{"formula": "SrNb₂O₆(101) [P2₁/c] deposited on CuAlS₂(101) [I-42d]", "xc": "r2SCAN+rVV10", "work of separation [J m⁻²]": 1.13, "shortest nearest-neighbour distance across the interface [angstrom]": 1.75, "interface dipole Δ [eV]": -1.31}
{"formula": "Pm-3m LaMg(100) on Fm-3m Na2O(111)", "xc": "r2SCAN+rVV10 with HSE06 band edges", "remark": "this method failed a lab check: a barrier's change between two metals on one substrate", "electron barrier height [eV]": 1.14, "hole barrier height [eV]": 2.45}
{"formula": "As(0001) [R-3m] deposited on WS₂(0001) [P6₃/mmc], lattice match 2", "xc": "r2SCAN+rVV10", "remark": "this method failed a lab check: work of separation", "work of separation [J m⁻²]": 0.283}
{"formula": "SrBi₂O₄(100) [C2/m] on top of MgO(100) [Fm-3m], lattice match 2", "xc": "r2SCAN+rVV10 with HSE06 band edges", "valence band lineup (SrBi₂O₄ measured from MgO) [eV]": 0.640, "conduction band lineup (SrBi₂O₄ measured from MgO) [eV]": -2.52}
{"formula": "Ag(110) [Fm-3m] deposited on LaSb₅O₁₂(10-14) [R-3m]", "xc": "r2SCAN+rVV10", "remark": "this method failed a lab check: work of separation", "work of separation [J m⁻²]": 0.993}
{"formula": "P42/mnm MgF2(110) on Pnma SrZnO2(001)", "xc": "r2SCAN+rVV10 with HSE06 band edges", "valence band lineup (MgF₂ measured from SrZnO₂) [eV]": -3.78, "conduction band lineup (MgF₂ measured from SrZnO₂) [eV]": 2.00}
{"formula": "Pnma ThS2(011) on Fm-3m HfO2(110)", "xc": "r2SCAN+rVV10", "work of separation [J m⁻²]": 1.44, "shortest nearest-neighbour distance across the interface [angstrom]": 2.21, "interface dipole Δ [eV]": 2.31}
{"formula": "Si₃Ge(112) [P-4m2] [diamond structure (110)] deposited on SiC(110) [F-43m]", "xc": "r2SCAN+rVV10", "work of separation [J m⁻²]": 3.29, "shortest nearest-neighbour distance across the interface [angstrom]": 1.88, "interface dipole Δ [eV]": 0.175}
{"formula": "Pt3Ti on amorphous SiO2", "xc": "r2SCAN", "remark": "a learned potential made the glass", "effective workfunction Φ_eff [eV]": 4.64, "vacuum work function of the separated metal slab [eV]": 4.95, "work of adhesion Wad for rigid separation [J m⁻²]": 0.419}
{"formula": "junction between In₀.₀₆₂₅Ga₀.₉₃₇₅P and GaAs₀.₁₈₇₅P₀.₆₂₅Sb₀.₁₈₇₅, (001) orientation, at the in-plane lattice constant of AlAs₀.₄₃₇₅P₀.₅₆₂₅", "xc": "HSE06 + SOC", "conduction band lineup (GaAs₀.₁₈₇₅P₀.₆₂₅Sb₀.₁₈₇₅ measured from In₀.₀₆₂₅Ga₀.₉₃₇₅P) [eV]": 0.108, "valence band lineup (In₀.₀₆₂₅Ga₀.₉₃₇₅P measured from GaAs₀.₁₈₇₅P₀.₆₂₅Sb₀.₁₈₇₅) [eV]": -0.450, "calculated Eg(In₀.₀₆₂₅Ga₀.₉₃₇₅P) [eV]": 1.96, "calculated Eg(GaAs₀.₁₈₇₅P₀.₆₂₅Sb₀.₁₈₇₅) [eV]": 1.62}
{"formula": "R-3m MgAl2Se4(0001) on Fd-3m C(111)", "xc": "r2SCAN+rVV10 with HSE06 band edges", "valence band lineup (MgAl₂Se₄ measured from C) [eV]": 0.00326, "conduction band lineup (MgAl₂Se₄ measured from C) [eV]": -3.34}
{"formula": "KBr(110) [Fm-3m] deposited on La₂TiO₅(001) [Pnma]", "xc": "r2SCAN+rVV10", "work of separation [J m⁻²]": 0.485, "shortest nearest-neighbour distance across the interface [angstrom]": 2.62, "interface dipole Δ [eV]": -0.493}
{"formula": "SrMg₂O₃", "sg": "P-3m1", "xc": "r2SCAN", "heat of formation [eV per atom]": -2.79}
{"formula": "P42/mnm MgF2(101) on Fdd2 PtF4(010)", "xc": "r2SCAN+rVV10 with HSE06 band edges", "valence band lineup (MgF₂ measured from PtF₄) [eV]": -2.52, "conduction band lineup (MgF₂ measured from PtF₄) [eV]": 3.81}
{"formula": "Zr₅GaSn₃", "sg": "P6₃/mcm", "case": "(11-22) surface", "xc": "r2SCAN", "electron work function [eV]": 3.97}
{"formula": "Fm-3m VN(100) on P63/mmc YSF(10-10)", "xc": "r2SCAN+rVV10", "remark": "this method failed a lab check: work of separation", "work of separation [J m⁻²]": 0.688}